Relaxed structures from a DFT study of O3 adsorbed on Ru(10-15) precovered with 1.8 acac per nm²

They can include metastable forms and reference structures, such as a clean host or a free molecule. Learned potentials proposed many of the starting structures, and made any amorphous part.

A slab (C15H21O9Ru100), relaxed in rev-vdW-DF2 with the first 50 atoms held:
145
Lattice="14.2115 0 0 -6.4626 11.9131 0 0 0 25" pbc="T T F"
Ru 7.378 0.919 6
Ru 6.086 3.301 6
Ru 4.793 5.684 6
Ru 3.501 8.067 6
Ru 2.208 10.449 6
Ru 0.273 0.148 6.134
Ru -1.02 2.53 6.134
Ru -2.312 4.913 6.134
Ru -3.605 7.296 6.134
Ru -4.897 9.678 6.134
Ru 4.793 1.058 6.803
Ru 3.501 3.441 6.803
Ru 2.208 5.824 6.803
Ru 0.916 8.206 6.803
Ru -0.377 10.589 6.803
Ru 11.899 0.287 6.937
Ru 10.607 2.67 6.937
Ru 9.314 5.053 6.937
Ru 8.022 7.435 6.937
Ru 6.729 9.818 6.937
Ru 2.208 1.198 7.607
Ru 0.916 3.581 7.607
Ru -0.377 5.963 7.607
Ru -1.669 8.346 7.607
Ru -2.962 10.729 7.607
Ru 9.314 0.427 7.741
Ru 8.022 2.81 7.741
Ru 6.729 5.192 7.741
Ru 5.437 7.575 7.741
Ru 4.144 9.957 7.741
Ru -0.377 1.338 8.411
Ru -1.669 3.72 8.411
Ru -2.962 6.103 8.411
Ru -4.254 8.485 8.411
Ru -5.547 10.868 8.411
Ru 6.729 0.567 8.544
Ru 5.437 2.949 8.544
Ru 4.144 5.332 8.544
Ru 2.852 7.714 8.544
Ru 1.559 10.097 8.544
Ru 11.25 1.477 9.214
Ru 9.957 3.86 9.214
Ru 8.665 6.242 9.214
Ru 7.372 8.625 9.214
Ru 6.08 11.008 9.214
Ru 4.144 0.706 9.348
Ru 2.852 3.089 9.348
Ru 1.559 5.471 9.348
Ru 0.267 7.854 9.348
Ru -1.026 10.237 9.348
Ru 8.683 1.625 10.023
Ru 7.372 4 10.032
Ru 6.081 6.386 10.034
Ru 4.792 8.77 10.024
Ru 3.496 11.154 10.008
Ru 1.577 0.854 10.136
Ru 0.281 3.227 10.133
Ru -1.01 5.615 10.126
Ru -2.308 7.995 10.113
Ru -3.593 10.384 10.126
Ru 4.795 4.149 10.747
Ru 6.084 1.765 10.777
Ru 3.49 6.519 10.813
Ru 2.203 8.903 10.783
Ru 0.908 11.294 10.779
Ru 13.177 0.983 10.945
Ru 10.597 5.757 10.948
Ru 8.02 10.512 10.938
Ru 11.884 3.362 10.962
Ru 9.309 8.124 10.952
Ru 0.901 6.677 11.645
Ru -0.402 9.017 11.622
Ru -1.686 11.421 11.643
Ru 10.586 1.127 11.736
Ru 3.487 1.874 11.668
Ru 9.279 3.5 11.724
Ru 2.167 4.268 11.65
Ru 8.032 5.898 11.685
Ru 6.698 8.261 11.724
Ru 5.39 10.641 11.728
Ru -0.437 4.448 12.325
Ru -1.698 6.788 12.326
Ru -2.985 9.174 12.316
Ru -4.262 11.513 12.324
Ru 0.855 2.033 12.373
Ru 7.972 1.276 12.462
Ru 6.747 3.6 12.533
Ru 5.424 6.081 12.528
Ru 4.074 8.392 12.487
Ru 2.783 10.768 12.473
Ru 11.279 4.609 13.114
Ru 8.72 9.336 13.117
Ru 7.424 11.674 13.139
Ru 12.618 2.202 13.154
Ru 4.162 3.802 13.17
Ru 10.02 6.982 13.155
Ru 5.43 1.365 13.317
Ru 2.854 6.178 13.338
Ru 1.614 8.643 13.317
Ru 0.288 10.955 13.274
O 5.808 4.685 13.95
O 0.186 2.176 14.437
O 10.192 5.47 14.749
O 8.838 7.937 14.755
C 0.386 0.893 14.89
H 2.546 1.041 14.865
O 11.647 1.533 14.863
H 8.909 3.063 14.968
H 6.344 8.57 15.039
H -1.291 7.124 15.104
C -0.822 10.381 15.147
H -1.909 10.503 15.117
H 3.938 11.09 15.067
O 5.588 0.853 15.2
O 2.909 6.261 15.184
O 0.838 8.624 15.211
C 13.495 0.066 15.323
C 12.115 0.412 15.307
C -0.084 11.645 15.263
C -0.378 9.047 15.363
C 1.739 0.692 15.528
C 9.192 5.086 15.498
C 7.975 7.285 15.493
H 8.209 0.7 15.842
C -1.365 7.997 15.779
H -2.4 8.361 15.795
H -4.553 11.548 15.773
C 9.172 3.645 15.876
C 8.158 5.952 15.879
C 6.763 8.047 15.917
H 7.299 11.086 15.892
C 4.636 11.385 15.875
H 10.175 3.305 16.177
O 3.415 6.929 16.163
H 1.697 10.855 16.189
C 1.109 11.781 16.172
H 5.989 7.402 16.349
H 5.08 10.479 16.305
H 1.789 1.288 16.457
H 7.368 5.519 16.49
H 4.042 11.909 16.638
H 8.434 3.431 16.657
H 7.051 8.815 16.656
H -1.084 7.642 16.785
H 7.216 0.084 17.196

A slab (C15H21O9Ru100), relaxed in rev-vdW-DF2 with the first 50 atoms held:
145
Lattice="14.2115 0 0 -6.4626 11.9131 0 0 0 25" pbc="T T F"
Ru 7.378 0.919 6
Ru 6.086 3.301 6
Ru 4.793 5.684 6
Ru 3.501 8.067 6
Ru 2.208 10.449 6
Ru 0.273 0.148 6.134
Ru -1.02 2.53 6.134
Ru -2.312 4.913 6.134
Ru -3.605 7.296 6.134
Ru -4.897 9.678 6.134
Ru 4.793 1.058 6.803
Ru 3.501 3.441 6.803
Ru 2.208 5.824 6.803
Ru 0.916 8.206 6.803
Ru -0.377 10.589 6.803
Ru 11.899 0.287 6.937
Ru 10.607 2.67 6.937
Ru 9.314 5.053 6.937
Ru 8.022 7.435 6.937
Ru 6.729 9.818 6.937
Ru 2.208 1.198 7.607
Ru 0.916 3.581 7.607
Ru -0.377 5.963 7.607
Ru -1.669 8.346 7.607
Ru -2.962 10.729 7.607
Ru 9.314 0.427 7.741
Ru 8.022 2.81 7.741
Ru 6.729 5.192 7.741
Ru 5.437 7.575 7.741
Ru 4.144 9.957 7.741
Ru -0.377 1.338 8.411
Ru -1.669 3.72 8.411
Ru -2.962 6.103 8.411
Ru -4.254 8.485 8.411
Ru -5.547 10.868 8.411
Ru 6.729 0.567 8.544
Ru 5.437 2.949 8.544
Ru 4.144 5.332 8.544
Ru 2.852 7.714 8.544
Ru 1.559 10.097 8.544
Ru 11.25 1.477 9.214
Ru 9.957 3.86 9.214
Ru 8.665 6.242 9.214
Ru 7.372 8.625 9.214
Ru 6.08 11.008 9.214
Ru 4.144 0.706 9.348
Ru 2.852 3.089 9.348
Ru 1.559 5.471 9.348
Ru 0.267 7.854 9.348
Ru -1.026 10.237 9.348
Ru 8.671 1.619 10.022
Ru 7.371 3.998 10.021
Ru 6.084 6.381 10.038
Ru 4.788 8.763 10.023
Ru 3.508 11.154 10.019
Ru 1.569 0.853 10.122
Ru 0.277 3.233 10.125
Ru -1.003 5.613 10.135
Ru -2.302 7.999 10.136
Ru -3.595 10.38 10.123
Ru 4.8 4.148 10.745
Ru 6.079 1.762 10.774
Ru 3.494 6.517 10.813
Ru 2.21 8.907 10.771
Ru 0.924 11.288 10.767
Ru 13.189 0.98 10.941
Ru 11.896 3.361 10.943
Ru 10.6 5.754 10.944
Ru 8.024 10.515 10.935
Ru 9.296 8.136 10.965
Ru 0.899 6.67 11.641
Ru -0.391 9.04 11.636
Ru -1.684 11.423 11.63
Ru 10.589 1.115 11.715
Ru 3.477 1.862 11.669
Ru 9.266 3.482 11.734
Ru 2.16 4.266 11.653
Ru 8.036 5.907 11.701
Ru 6.693 8.26 11.716
Ru 5.412 10.65 11.719
Ru 0.88 2.036 12.326
Ru -0.39 4.368 12.331
Ru -3.024 9.217 12.327
Ru -4.276 11.55 12.325
Ru -1.717 6.807 12.376
Ru 7.943 1.275 12.468
Ru 6.756 3.579 12.528
Ru 5.429 6.087 12.53
Ru 4.088 8.378 12.485
Ru 2.86 10.768 12.455
Ru 12.573 2.169 13.15
Ru 11.3 4.556 13.132
Ru 10.04 6.967 13.148
Ru 7.484 11.771 13.134
Ru 4.148 3.783 13.164
Ru 8.642 9.356 13.154
Ru 5.409 1.359 13.336
Ru 2.849 6.172 13.333
Ru 1.535 8.593 13.276
Ru 0.341 10.95 13.273
O 5.802 4.673 13.917
O -2.463 6.944 14.45
O 8.982 6.259 14.783
C -2.274 5.657 14.909
H -2.412 10.11 14.916
H -0.115 5.799 14.976
O 7.788 9.217 14.971
H 5.88 10.96 15.03
O 5.213 0.615 15.145
O 12.272 1.646 15.089
C 13.401 0.942 15.236
O 2.828 6.195 15.177
C -0.643 11.307 15.171
C 6.872 11.412 15.151
H 8.142 3.521 15.303
C 10.821 4.809 15.29
C 9.443 5.192 15.322
O 1.417 8.966 15.274
C 7.988 10.491 15.285
C 0.791 11.316 15.406
H 0.294 2.751 15.531
H -0.993 9.197 15.521
H 3.806 9.748 15.541
C 1.712 10.228 15.461
H 7.688 0.386 15.611
H 1.322 1.313 15.624
C -0.955 5.488 15.615
C -1.526 10.155 15.57
H 3.461 11.521 15.601
H -4.28 11.453 15.683
C 0.332 1.708 15.868
H 11.086 3.911 15.853
H -0.812 4.449 15.933
C 3.121 10.522 15.911
C 8.445 4.314 16.014
C -4.994 10.753 16.134
H 7.545 4.889 16.262
O 3.27 6.705 16.265
H -4.486 9.792 16.277
H -0.948 6.133 16.512
H -1.873 10.317 16.607
H 8.871 3.831 16.904
H 0.209 1.692 16.966
H 3.136 10.483 17.015
H -5.289 11.154 17.116

A slab (C15H21O9Ru100), relaxed in rev-vdW-DF2 with the first 50 atoms held:
145
Lattice="14.2115 0 0 -6.4626 11.9131 0 0 0 25" pbc="T T F"
Ru 7.378 0.919 6
Ru 6.086 3.301 6
Ru 4.793 5.684 6
Ru 3.501 8.067 6
Ru 2.208 10.449 6
Ru 0.273 0.148 6.134
Ru -1.02 2.53 6.134
Ru -2.312 4.913 6.134
Ru -3.605 7.296 6.134
Ru -4.897 9.678 6.134
Ru 4.793 1.058 6.803
Ru 3.501 3.441 6.803
Ru 2.208 5.824 6.803
Ru 0.916 8.206 6.803
Ru -0.377 10.589 6.803
Ru 11.899 0.287 6.937
Ru 10.607 2.67 6.937
Ru 9.314 5.053 6.937
Ru 8.022 7.435 6.937
Ru 6.729 9.818 6.937
Ru 2.208 1.198 7.607
Ru 0.916 3.581 7.607
Ru -0.377 5.963 7.607
Ru -1.669 8.346 7.607
Ru -2.962 10.729 7.607
Ru 9.314 0.427 7.741
Ru 8.022 2.81 7.741
Ru 6.729 5.192 7.741
Ru 5.437 7.575 7.741
Ru 4.144 9.957 7.741
Ru -0.377 1.338 8.411
Ru -1.669 3.72 8.411
Ru -2.962 6.103 8.411
Ru -4.254 8.485 8.411
Ru -5.547 10.868 8.411
Ru 6.729 0.567 8.544
Ru 5.437 2.949 8.544
Ru 4.144 5.332 8.544
Ru 2.852 7.714 8.544
Ru 1.559 10.097 8.544
Ru 11.25 1.477 9.214
Ru 9.957 3.86 9.214
Ru 8.665 6.242 9.214
Ru 7.372 8.625 9.214
Ru 6.08 11.008 9.214
Ru 4.144 0.706 9.348
Ru 2.852 3.089 9.348
Ru 1.559 5.471 9.348
Ru 0.267 7.854 9.348
Ru -1.026 10.237 9.348
Ru 8.679 1.624 10.022
Ru 7.374 3.998 10.034
Ru 6.084 6.389 10.037
Ru 4.791 8.765 10.015
Ru 3.501 11.153 10.018
Ru 1.574 0.86 10.138
Ru 0.278 3.232 10.129
Ru -1.01 5.617 10.116
Ru -2.31 7.995 10.12
Ru -3.597 10.39 10.131
Ru 4.796 4.148 10.748
Ru 6.083 1.762 10.78
Ru 3.495 6.521 10.816
Ru 2.204 8.9 10.782
Ru 0.906 11.291 10.777
Ru 13.183 0.985 10.942
Ru 10.602 5.741 10.945
Ru 8.008 10.511 10.947
Ru 11.885 3.372 10.952
Ru 9.302 8.13 10.953
Ru -0.398 9.013 11.613
Ru -1.683 11.421 11.633
Ru 10.585 1.113 11.724
Ru 3.489 1.865 11.667
Ru 9.282 3.494 11.727
Ru 2.162 4.265 11.652
Ru 8.036 5.892 11.687
Ru 0.9 6.674 11.653
Ru 6.707 8.253 11.743
Ru 5.393 10.635 11.728
Ru 0.856 2.06 12.334
Ru -0.395 4.418 12.324
Ru -1.691 6.774 12.324
Ru -2.975 9.126 12.31
Ru -4.289 11.524 12.37
Ru 7.977 1.271 12.463
Ru 6.754 3.594 12.531
Ru 5.424 6.085 12.526
Ru 4.077 8.392 12.489
Ru 2.781 10.767 12.471
Ru 12.582 2.219 13.114
Ru 10.013 6.949 13.105
Ru 8.737 9.367 13.147
Ru 7.377 11.76 13.146
Ru 4.156 3.793 13.172
Ru 11.314 4.587 13.161
Ru 5.435 1.366 13.315
Ru 2.851 6.176 13.339
Ru 1.614 8.642 13.318
Ru 0.277 10.955 13.265
O 5.808 4.682 13.938
O -4.525 10.857 14.439
O 10.171 5.59 14.745
O 11.607 3.168 14.792
O 7.666 8.87 14.848
H 2.243 1.528 14.905
C -5.512 11.708 14.892
H 4.946 9.264 15.041
H -1.294 7.185 15.059
O 5.66 0.896 15.202
O 2.863 6.23 15.184
O 0.862 8.653 15.217
C -0.785 10.429 15.185
H -1.871 10.569 15.183
H 7.429 5.634 15.326
C 6.969 9.851 15.317
C 7.408 11.207 15.321
C -0.024 11.678 15.254
C -0.353 9.088 15.369
H 10.888 0.761 15.595
C 1.504 1.033 15.555
C 9.429 5.013 15.644
H 8.26 0.777 15.736
C 10.759 2.88 15.74
H 0.707 1.75 15.796
C -1.353 8.04 15.759
H -2.382 8.422 15.787
C 5.636 9.479 15.884
H 6.804 11.902 15.903
C 8.22 5.759 16.091
H 1.843 10.924 16.052
C 1.219 11.827 16.094
C 9.733 3.737 16.15
O 3.318 6.824 16.228
H 8.43 6.837 16.154
C 10.949 1.54 16.376
H 2.021 0.742 16.488
H 5.71 8.543 16.456
H 5.195 10.273 16.5
H 11.959 1.49 16.816
H -1.073 7.652 16.753
H 9.078 3.365 16.938
H 7.832 5.38 17.044
H 7.389 0.099 17.145
H 10.209 1.34 17.159

A slab (C15H21O9Ru100), relaxed in rev-vdW-DF2 with the first 50 atoms held:
145
Lattice="14.2115 0 0 -6.4626 11.9131 0 0 0 25" pbc="T T F"
Ru 7.378 0.919 6
Ru 6.086 3.301 6
Ru 4.793 5.684 6
Ru 3.501 8.067 6
Ru 2.208 10.449 6
Ru 0.273 0.148 6.134
Ru -1.02 2.53 6.134
Ru -2.312 4.913 6.134
Ru -3.605 7.296 6.134
Ru -4.897 9.678 6.134
Ru 4.793 1.058 6.803
Ru 3.501 3.441 6.803
Ru 2.208 5.824 6.803
Ru 0.916 8.206 6.803
Ru -0.377 10.589 6.803
Ru 11.899 0.287 6.937
Ru 10.607 2.67 6.937
Ru 9.314 5.053 6.937
Ru 8.022 7.435 6.937
Ru 6.729 9.818 6.937
Ru 2.208 1.198 7.607
Ru 0.916 3.581 7.607
Ru -0.377 5.963 7.607
Ru -1.669 8.346 7.607
Ru -2.962 10.729 7.607
Ru 9.314 0.427 7.741
Ru 8.022 2.81 7.741
Ru 6.729 5.192 7.741
Ru 5.437 7.575 7.741
Ru 4.144 9.957 7.741
Ru -0.377 1.338 8.411
Ru -1.669 3.72 8.411
Ru -2.962 6.103 8.411
Ru -4.254 8.485 8.411
Ru -5.547 10.868 8.411
Ru 6.729 0.567 8.544
Ru 5.437 2.949 8.544
Ru 4.144 5.332 8.544
Ru 2.852 7.714 8.544
Ru 1.559 10.097 8.544
Ru 11.25 1.477 9.214
Ru 9.957 3.86 9.214
Ru 8.665 6.242 9.214
Ru 7.372 8.625 9.214
Ru 6.08 11.008 9.214
Ru 4.144 0.706 9.348
Ru 2.852 3.089 9.348
Ru 1.559 5.471 9.348
Ru 0.267 7.854 9.348
Ru -1.026 10.237 9.348
Ru 8.671 1.625 10.032
Ru 7.385 4.006 10.023
Ru 6.083 6.389 10.031
Ru 4.799 8.773 10.025
Ru 3.497 11.153 10.03
Ru 1.559 0.859 10.131
Ru 0.277 3.227 10.129
Ru -1.013 5.61 10.122
Ru -2.312 8.009 10.128
Ru -3.605 10.364 10.121
Ru 6.057 1.762 10.764
Ru 4.787 4.147 10.778
Ru 3.49 6.518 10.808
Ru 2.2 8.901 10.771
Ru 0.911 11.286 10.781
Ru 13.143 0.998 10.936
Ru 10.595 5.756 10.937
Ru 8.02 10.511 10.946
Ru 11.876 3.351 10.952
Ru 9.291 8.111 10.967
Ru 3.477 1.889 11.631
Ru 2.195 4.262 11.645
Ru 0.898 6.652 11.613
Ru -1.701 11.397 11.612
Ru 9.29 3.542 11.72
Ru 8.005 5.869 11.712
Ru 6.726 8.275 11.697
Ru -0.404 9.056 11.653
Ru 5.464 10.655 11.699
Ru 10.58 1.107 11.859
Ru 0.864 2.006 12.349
Ru -0.407 4.407 12.332
Ru -1.676 6.804 12.308
Ru -4.242 11.568 12.29
Ru -3.039 9.151 12.357
Ru 7.981 1.226 12.527
Ru 6.702 3.623 12.452
Ru 5.357 5.96 12.492
Ru 4.11 8.403 12.491
Ru 2.755 10.817 12.53
Ru 11.318 4.632 13.088
Ru 7.489 11.68 13.149
Ru 12.611 2.233 13.24
Ru 10.05 6.868 13.185
Ru 1.556 8.593 13.248
Ru 8.617 9.459 13.249
Ru 5.461 1.418 13.264
Ru 4.179 3.769 13.306
Ru 2.873 6.228 13.331
Ru 0.243 10.945 13.331
O 9.591 0.593 13.591
O 4.614 8.319 14.459
O 8.831 7.797 14.632
O 7.917 10.617 14.651
O 10.445 5.538 14.806
O 12.233 1.987 14.891
O 1.427 6.056 14.883
C 3.674 7.501 14.978
H -2.647 9.637 15.039
C 4.439 0.96 15.224
H 3.362 1.149 15.242
O 4.524 3.332 15.197
C 5.257 2.175 15.258
C 2.339 8.168 15.256
O -0.453 11.019 15.257
C 1.273 7.227 15.417
C -1.658 11.513 15.374
H 7.128 3.124 15.693
H 9.703 3.116 15.69
H 5.122 6.065 15.719
H -0.838 7.018 15.699
C -2.72 10.509 15.717
H -3.737 10.922 15.671
C 9.682 5.237 15.822
C 8.346 7.361 15.755
H 6.513 8.448 15.755
H 2.341 9.094 15.848
H 7.115 1.364 16.024
C 6.523 2.287 16.07
C 4.212 6.578 16.062
C 0.021 7.499 16.19
C 8.709 6.117 16.303
H -0.154 8.578 16.288
C 9.936 3.901 16.432
H 3.48 5.816 16.358
C 7.357 8.244 16.436
H 7.817 9.221 16.649
H 11.006 3.782 16.659
H -2.529 10.136 16.738
H 4.463 7.192 16.948
H 6.259 2.494 17.124
H 8.181 5.814 17.206
H 0.122 7.06 17.198
H 9.336 3.74 17.335
H 6.99 7.791 17.364

A slab (C15H21O9Ru100), relaxed in rev-vdW-DF2 with the first 50 atoms held:
145
Lattice="14.2115 0 0 -6.4626 11.9131 0 0 0 27.5" pbc="T T F"
Ru 7.378 0.919 6
Ru 6.086 3.301 6
Ru 4.793 5.684 6
Ru 3.501 8.067 6
Ru 2.208 10.449 6
Ru 0.273 0.148 6.134
Ru -1.02 2.53 6.134
Ru -2.312 4.913 6.134
Ru -3.605 7.296 6.134
Ru -4.897 9.678 6.134
Ru 4.793 1.058 6.803
Ru 3.501 3.441 6.803
Ru 2.208 5.824 6.803
Ru 0.916 8.206 6.803
Ru -0.377 10.589 6.803
Ru 11.899 0.287 6.937
Ru 10.607 2.67 6.937
Ru 9.314 5.053 6.937
Ru 8.022 7.435 6.937
Ru 6.729 9.818 6.937
Ru 2.208 1.198 7.607
Ru 0.916 3.581 7.607
Ru -0.377 5.963 7.607
Ru -1.669 8.346 7.607
Ru -2.962 10.729 7.607
Ru 9.314 0.427 7.741
Ru 8.022 2.81 7.741
Ru 6.729 5.192 7.741
Ru 5.437 7.575 7.741
Ru 4.144 9.957 7.741
Ru -0.377 1.338 8.41
Ru -1.669 3.72 8.41
Ru -2.962 6.103 8.41
Ru -4.254 8.485 8.41
Ru -5.547 10.868 8.41
Ru 6.729 0.567 8.544
Ru 5.437 2.949 8.544
Ru 4.144 5.332 8.544
Ru 2.852 7.714 8.544
Ru 1.559 10.097 8.544
Ru 11.25 1.477 9.214
Ru 9.957 3.86 9.214
Ru 8.665 6.242 9.214
Ru 7.372 8.625 9.214
Ru 6.08 11.008 9.214
Ru 4.144 0.706 9.348
Ru 2.852 3.089 9.348
Ru 1.559 5.471 9.348
Ru 0.267 7.854 9.348
Ru -1.026 10.237 9.348
Ru 8.67 1.621 10.023
Ru 7.388 4.007 10.024
Ru 6.082 6.387 10.022
Ru 4.801 8.776 10.015
Ru 3.5 11.148 10.006
Ru 1.572 0.858 10.129
Ru 0.282 3.24 10.132
Ru -1.014 5.62 10.125
Ru -2.304 7.999 10.116
Ru -3.603 10.376 10.119
Ru 6.068 1.76 10.78
Ru 4.784 4.139 10.778
Ru 3.498 6.521 10.793
Ru 2.206 8.914 10.794
Ru 0.908 11.281 10.786
Ru 13.178 0.979 10.948
Ru 11.888 3.367 10.941
Ru 9.305 8.125 10.945
Ru 10.585 5.753 10.956
Ru 8.004 10.508 10.955
Ru 3.488 1.896 11.634
Ru -1.693 11.399 11.606
Ru 10.568 1.1 11.725
Ru 9.287 3.491 11.726
Ru 2.207 4.27 11.663
Ru 7.993 5.878 11.722
Ru 0.888 6.648 11.654
Ru 6.713 8.264 11.711
Ru -0.393 9.058 11.675
Ru 5.426 10.647 11.735
Ru -0.434 4.449 12.326
Ru -1.69 6.798 12.326
Ru -2.982 9.161 12.322
Ru -4.27 11.503 12.31
Ru 0.884 1.992 12.364
Ru 7.94 1.233 12.473
Ru 6.701 3.64 12.459
Ru 5.368 5.984 12.488
Ru 4.1 8.394 12.468
Ru 2.777 10.777 12.482
Ru 12.553 2.239 13.147
Ru 11.295 4.596 13.115
Ru 8.716 9.328 13.103
Ru 2.896 6.237 13.229
Ru 10.019 6.973 13.174
Ru 1.627 8.56 13.23
Ru 7.449 11.754 13.15
Ru 5.431 1.434 13.275
Ru 4.169 3.826 13.324
Ru 0.337 10.967 13.338
O 0.654 1.331 14.433
O 8.903 7.981 14.741
O 10.314 5.546 14.773
C -0.328 2.188 14.887
H 0.977 3.909 14.898
O 6.37 11.267 14.851
H -2.463 9.585 15.052
C 4.439 0.947 15.235
H 3.352 1.08 15.24
O 4.414 3.322 15.201
H 3.697 11.549 15.174
C 12.157 0.337 15.341
C 12.593 1.693 15.323
C 5.196 2.197 15.272
O -0.355 11.095 15.255
H 6.262 8.198 15.359
C -1.585 11.518 15.376
C 0.234 3.422 15.549
H 7.028 3.231 15.675
H 9.662 3.176 15.725
C 8.199 7.421 15.689
C -2.591 10.459 15.717
H -3.625 10.82 15.658
H -0.559 4.144 15.788
C 9.523 5.294 15.783
H 11.997 2.391 15.912
H 7.089 1.472 16.031
C 4.389 11.88 15.974
C 6.463 2.374 16.068
C 8.517 6.163 16.218
C 7.018 8.193 16.167
H 7.288 9.246 16.337
H 10.392 0.797 16.524
H 0.746 3.129 16.483
C 9.753 3.988 16.469
H 4.534 11.018 16.641
H -2.387 10.111 16.745
H 10.784 3.965 16.86
H 6.21 2.589 17.122
H 7.919 5.827 17.067
H 6.581 7.754 17.071
H 9.055 3.829 17.3
O 6.908 5.693 19.235
O 7.826 3.674 19.411
O 7.186 4.659 19.984

A slab (C15H21O9Ru100), relaxed in rev-vdW-DF2 with the first 50 atoms held:
145
Lattice="14.2115 0 0 -6.4626 11.9131 0 0 0 27.5" pbc="T T F"
Ru 7.378 0.919 6
Ru 6.086 3.301 6
Ru 4.793 5.684 6
Ru 3.501 8.067 6
Ru 2.208 10.449 6
Ru 0.273 0.148 6.134
Ru -1.02 2.53 6.134
Ru -2.312 4.913 6.134
Ru -3.605 7.296 6.134
Ru -4.897 9.678 6.134
Ru 4.793 1.058 6.803
Ru 3.501 3.441 6.803
Ru 2.208 5.824 6.803
Ru 0.916 8.206 6.803
Ru -0.377 10.589 6.803
Ru 11.899 0.287 6.937
Ru 10.607 2.67 6.937
Ru 9.314 5.053 6.937
Ru 8.022 7.435 6.937
Ru 6.729 9.818 6.937
Ru 2.208 1.198 7.607
Ru 0.916 3.581 7.607
Ru -0.377 5.963 7.607
Ru -1.669 8.346 7.607
Ru -2.962 10.729 7.607
Ru 9.314 0.427 7.741
Ru 8.022 2.81 7.741
Ru 6.729 5.192 7.741
Ru 5.437 7.575 7.741
Ru 4.144 9.957 7.741
Ru -0.377 1.338 8.41
Ru -1.669 3.72 8.41
Ru -2.962 6.103 8.41
Ru -4.254 8.485 8.41
Ru -5.547 10.868 8.41
Ru 6.729 0.567 8.544
Ru 5.437 2.949 8.544
Ru 4.144 5.332 8.544
Ru 2.852 7.714 8.544
Ru 1.559 10.097 8.544
Ru 11.25 1.477 9.214
Ru 9.957 3.86 9.214
Ru 8.665 6.242 9.214
Ru 7.372 8.625 9.214
Ru 6.08 11.008 9.214
Ru 4.144 0.706 9.348
Ru 2.852 3.089 9.348
Ru 1.559 5.471 9.348
Ru 0.267 7.854 9.348
Ru -1.026 10.237 9.348
Ru 8.669 1.621 10.024
Ru 7.386 4.006 10.023
Ru 6.081 6.387 10.021
Ru 4.8 8.776 10.015
Ru 3.499 11.147 10.009
Ru 1.573 0.859 10.126
Ru 0.282 3.241 10.129
Ru -1.014 5.618 10.125
Ru -2.303 7.998 10.114
Ru -3.602 10.375 10.115
Ru 6.069 1.76 10.773
Ru 4.784 4.14 10.776
Ru 3.497 6.521 10.792
Ru 2.205 8.914 10.797
Ru 0.908 11.283 10.79
Ru 13.181 0.978 10.946
Ru 11.886 3.365 10.944
Ru 9.305 8.123 10.946
Ru 10.585 5.751 10.956
Ru 8.008 10.504 10.954
Ru 3.489 1.899 11.627
Ru -1.694 11.397 11.61
Ru 10.569 1.1 11.724
Ru 9.287 3.494 11.725
Ru 2.207 4.272 11.66
Ru 7.99 5.875 11.721
Ru 0.889 6.648 11.654
Ru 6.712 8.265 11.709
Ru -0.395 9.052 11.666
Ru 5.432 10.647 11.731
Ru -0.435 4.443 12.327
Ru -1.691 6.797 12.325
Ru -2.984 9.157 12.32
Ru -4.267 11.5 12.308
Ru 0.888 2 12.359
Ru 7.931 1.234 12.478
Ru 6.694 3.642 12.462
Ru 5.365 5.98 12.489
Ru 4.099 8.393 12.468
Ru 2.777 10.78 12.484
Ru 12.557 2.225 13.147
Ru 11.297 4.601 13.117
Ru 8.722 9.328 13.103
Ru 7.471 11.756 13.144
Ru 2.893 6.24 13.229
Ru 10.025 6.97 13.162
Ru 1.622 8.561 13.231
Ru 5.433 1.428 13.269
Ru 4.155 3.824 13.325
Ru 0.311 10.974 13.329
O 0.681 1.368 14.423
O 8.856 7.954 14.734
O 10.288 5.534 14.782
C -0.317 2.199 14.891
H 0.937 3.96 14.894
O 6.531 11.249 14.887
H 3.919 11.176 15.041
C 4.26 0.844 15.096
H 3.175 0.999 15.072
H 6.14 8.043 15.086
O -0.621 10.925 15.14
C 5.021 2.09 15.249
O 4.258 3.226 15.185
H -2.787 9.507 15.234
C 12.222 0.298 15.293
C 12.62 1.665 15.318
C -1.8 11.408 15.339
H 9.512 3.103 15.516
C 0.218 3.445 15.551
C 8.07 7.346 15.579
C 9.408 5.22 15.693
H 6.817 3.082 15.84
H -0.592 4.141 15.809
C 4.43 11.783 15.812
H 11.981 2.338 15.892
C -2.809 10.423 15.85
H -3.827 10.833 15.872
C 6.826 8.071 15.958
H 10.245 0.705 16.105
H 6.871 1.307 16.08
C 6.232 2.199 16.133
C 8.357 6.064 16.072
H 7.033 9.136 16.143
C 9.574 3.871 16.308
H 0.755 3.16 16.474
H 4.579 11.121 16.681
H 10.576 3.795 16.76
H 7.671 5.671 16.822
H 6.322 7.616 16.818
O 1.577 11.309 16.788
H -2.51 10.132 16.871
H 8.825 3.654 17.076
H 5.907 2.33 17.182
O 8.818 1.174 17.88
O 1.991 11.823 17.918
